Calculations on CoCm2(SO4)2(TeO3)2 (space group P-1) with r2SCAN+U yield a 5s-projected electron count per Te site in the occupied bands of 1.3, a barycentre of the filled part of the Te 5s band referenced to the valence band edge Ev of -8.40 eV, a 5p-projected electron count per Te site in the occupied bands of 1.9, a barycentre of the filled part of the Te 5p band referenced to the valence band edge Ev of -4.44 eV, a 3p-projected electron count per S site in the occupied bands of 1.2 and a barycentre of the filled part of the S 3p band referenced to the valence band edge Ev of -7.11 eV. With r2SCAN+rVV10, we obtain for Ba2CuAu3Bi4 (space group P-4m2) an interband contribution to ε2 at 0.5 eV of 19, an interband contribution to ε2 at 0.75 eV of 21, an interband contribution to ε2 at 1 eV of 17, an interband contribution to ε2 at 1.25 eV of 17, an interband contribution to ε2 at 1.5 eV of 19 and an interband contribution to ε2 at 2 eV of 18. With DFT (r2SCAN), we obtain for Fe15Ge (space group Cmmm) a magnetic moment per atom of 2.43 μB/atom. Calculations on CrCo3Ni4 (space group I4/mmm) with DFT (r2SCAN) yield a volume-specific absorption cross-section σ_abs/V of a small sphere in H₂O (400–700 nm) of 10 μm²/μm³ and a volume-specific absorption cross-section σ_abs/V of a small sphere in H₂O (700–1350 nm) of 2.8 μm²/μm³. Calculations on BaMg2PdAl (space group P4/mmm) with DFT (r2SCAN) yield a ΔEf of -0.39 eV per atom. Calculations on MnFe2GeH (space group P4/mmm) with DFT (r2SCAN) yield a saturation magnetization of 1.76 T and a Fermi-level spin polarization of 17 %. With DFT (r2SCAN), we obtain for Pt5Au3 (space group Pmmm) an interband contribution to ε2 at 3 eV of 11 and an interband contribution to ε2 at 5 eV of 4.8. With DFT (r2SCAN), we obtain for TiIrZn3 (space group P21/m) a reflectivity for light of wavelength 450 nm of 54 %, a reflectivity for light of wavelength 550 nm of 56 %, a reflectivity for light of wavelength 633 nm of 58 % and a reflectivity for light of wavelength 650 nm of 58 %. With DFT (r2SCAN), we obtain for ZrPd4Zn2In (space group P4/mmm) a 4d-projected electron count per Zr site in the occupied bands of 3.0, a zirconium 4d band centre (filled states only, Fermi level at zero) of -2.96 eV, a 4d-projected electron count per Pd site in the occupied bands of 9.4, a palladium 4d band centre (filled states only, Fermi level at zero) of -3.59 eV, a 3d-projected electron count per Zn site in the occupied bands of 10 and a zinc 3d band centre (filled states only, Fermi level at zero) of -7.50 eV. With DFT (r2SCAN), we obtain for AgCuS (space group Cmcm) a slope of Eg versus pressure of 46.8 meV/GPa, a calculated bandgap volume deformation potential αV of -2.09 eV, a calculated change in the smallest direct energy gap per unit volumetric strain of -2.10 eV and a K of 44.7 GPa. Calculations on Sc2Hf5Zr4 (space group C2/m) with DFT (r2SCAN) yield an interband contribution to ε2 at 0.5 eV of 74, an interband contribution to ε2 at 0.75 eV of 43, an interband contribution to ε2 at 1 eV of 39, an interband contribution to ε2 at 1.25 eV of 32, an interband contribution to ε2 at 1.5 eV of 25 and an interband contribution to ε2 at 2 eV of 16. Calculations on YInAl (space group P-6m2) with DFT (r2SCAN) yield a mean atoms-in-molecules (AIM) charge on Y of 1.44 e, a mean atoms-in-molecules (AIM) charge on In of -1.56 e and a mean atoms-in-molecules (AIM) charge on Al of 0.12 e. Calculations on MnSc2Se2S2 (space group Cm) with r2SCAN shifted to the HSE06 gap yield a refractive index at 31° from [001] at a wavelength of 589 nm of 3.07, a refractive index nb at 589 nm of 3.17 and an index of refraction at 59° to the a-axis for a wavelength of 589 nm of 3.34. With hybrid DFT (HSE06), we obtain for Nb2WSe4S2 (space group P3m1) a calculated lowest direct bandgap of 0.31 eV. Calculations on Cu2Ga (space group P-62m) with DFT (r2SCAN) yield a density of states at the Fermi level of 0.26 per eV per atom. With DFT (r2SCAN), we obtain for CuMnPa2O8 (space group P1) an energy above the ground-state hull of 74 meV per atom, a cohesive energy of 6.35 eV per atom, a mass density of 8.42 g/cm³ and a spin-orbit-corrected formation energy per atom of -2.818 eV per atom.